Computed values

| crystal | symmetry | functional | volume [Å³/atom] |
|---|---|---|---|
| CoGdLiH$_6$ | F$\bar{4}$3m, #216 | r2SCAN | 8.3 |
| Al$_2$ZrSc$_2$C$_3$O$_2$ | R3m, #160 | r2SCAN | 12.0 |
| rubidium thiocyanate (RbSCN) | Pbcm, #57 | r2SCAN+rVV10 | 22.5 |
| ThCo2B2 | I4/mmm | r2SCAN | 12.6 |